formula	space group	case	theory	calculated band-gap energy [eV]
CoIr2	I4/mmm, #139	(101) facet, 10.3-Å-thick slab	r2SCAN	0.00
Pt2Ir2La2P3	I-4m2, #119	(100) facet, 6.1-Å-thick slab	r²SCAN+SOC	0.00
TiZrSb2	P21, #4	-	N12-SX	0.00
InSbSTe2	Pm	-	HSEsol	0.56
ScK2SbTe4	P2/m, #10	-	DD-PBE0	1.60
CoFe2	P-3m1, #164	(10-10) facet, 3.4-Å-thick slab	HSE06	0.00
In4CuPd2	R-3m, #166	(10-11) facet, 7.3-Å-thick slab	HSE06	0.00
MgScNi	P4/mmm	(101) surface, 9.1 Å film	HSE06	0.00
Cs4PdPtNi2H12	C2/m	-	HSE06	0.00
MoW2Ta	F-43m, #216	(110) facet, 6.7-Å-thick slab	HISS+SOC	0.00
Ir2HfSc	Immm, #71	-	r2SCAN	0.00
KCrS2	P-3m1	(11-20) surface, 5.4 Å film	PBEsol	0.00